Y4ScSe5 (space group I4/mmm)
functional: r2SCAN
N(E_F): 0.53 per eV per atom

orthorhombic Ba2AuS (space group Pmmn, #59)
functional: r2SCAN+rVV10
N(E_F): 0.51 per eV per atom

tetragonal Nb2Rh9Zn (space group P4/mmm, #123)
functional: r2SCAN
N(E_F): 0.69 per eV per atom

ScMgGa (space group P63/mmc)
functional: r2SCAN
N(E_F): 0.60 per eV per atom

hexagonal Y3Mg3IrCuAg (space group P-6, #174)
functional: r2SCAN
N(E_F): 0.90 per eV per atom

Ba4Rh2AgZn (space group P-6m2)
functional: r2SCAN+rVV10
N(E_F): 0.69 per eV per atom

rhombohedral YScSbTe (space group R3m, #160)
functional: r2SCAN+rVV10
N(E_F): 0.50 per eV per atom

orthorhombic Mg6Zn2Sn (space group Immm, #71)
functional: r2SCAN
N(E_F): 0.36 per eV per atom

ThIrIn5 (space group P4/mmm)
functional: r2SCAN
N(E_F): 0.53 per eV per atom

tetragonal Co3AuAl4 (space group P4/mmm, #123)
functional: r2SCAN
N(E_F): 0.23 per eV per atom

RhSnS4 (space group C2/m)
functional: r2SCAN+rVV10
N(E_F): 0.66 per eV per atom

tetragonal PtCuAu2 (space group P4/mmm, #123)
functional: r2SCAN
N(E_F): 0.48 per eV per atom

orthorhombic Ba3Zn3In8 (space group Immm, #71)
functional: r2SCAN
N(E_F): 0.29 per eV per atom

tetragonal La2Ag4GaAl3 (space group P-4m2, #115)
functional: r2SCAN
N(E_F): 0.62 per eV per atom

orthorhombic EuPdCd (space group Pnma, #62)
functional: r2SCAN
N(E_F): 0.59 per eV per atom

tetragonal ZrCu2Al2 (space group I4/mmm, #139)
functional: r2SCAN
N(E_F): 0.48 per eV per atom